DFT results

formula & symmetry & theory & result \\
\hline
PtAsSe$_4$ & C2/m & r2SCAN+rVV10 & unscreened plasma frequency 2.47 eV; v$_F$,rms 3.47 ×10⁵ m/s; λ × ρ$_0$ 29.9 ×10⁻¹⁶ Ω m²; minimum unscreened plasma frequency 1.52 eV; maximum Drude plasma frequency 3.04 eV; ρ × λ (best axis) 21.5 ×10⁻¹⁶ Ω m² \\
Be2(BO3)(OH)·H2O & Cc & r2SCAN+rVV10 & V$_{zz}$ at the B nucleus 2.60 ×10²¹ V/m²; η$_Q$(B) 0.01; B quadrupolar coupling constant C$_Q$ (absolute value) 2.56 MHz; highest B NQR frequency 1.28 MHz \\